Calculated properties

NaFe2O4 (P-1)
functional: r2SCAN meta-GGA
formation energy: -1.58 eV/atom

NaSrAs (P-62m)
functional: DD-r²SCANH with spin-orbit coupling
theoretical band gap: 2.03 eV

Er11Au3 (P21/m)
functional: GGA-PBEsol
remark: 4f moments left out
magnetic moment: 0.00 μB/atom

AgYF4 (P3)
functional: r2SCAN meta-GGA
density: 5.88 g/cm³
cohesive energy: 5.13 eV/atom